First-principles data

formula  symmetry  functional  result
Zr3ZnS  Cmcm  DFT (r2SCAN)  states at the Fermi level per eV per atom of its element (Zr 4d) 1.20; states at the Fermi level per eV per atom of its element (Zn 3d) 0.036; states at the Fermi level per eV per atom of its element (S 3p) 0.053
CsLiBeI4  P2_1/m  r²SCAN+rVV10  formation energy -1.19 eV/atom